Simulation summary

Q: What does PBE give for ZrTiMo2Si4 (Pmm2) (+2% uniaxial strain along [001], other dimensions held)?
A: The computed band gap is 0.0 eV.

Q: What does PBE give for InGaAs2 (P3m1)?
A: The length of lattice vector a is 4.211 Å, the c-axis length is 6.953 Å, the volumetric mass density is 5.200 g/cc, the mean nearest-neighbour (NN) spacing is 2.543 Å, the min. In–1NN distance is 2.626 Å and the longest In bond length in the first coordination shell is 2.681 Å.